formula  case  theory  remark  energy relative to the bulk rutile (P42/mnm) phase and free HCl and H2O at 0 K [meV per cation]
freestanding (101)-oriented rutile TiO2 (P42/mnm) film 6 cation layers thick  2×1 surface cell, 50 Å², top and bottom faces each with 1 substitutions of 2 Cl for one O  PBEsol on r2SCAN+rVV10 geometries  not checked against measurements; these methods wrongly put other TiO2 phases below rutile  180.0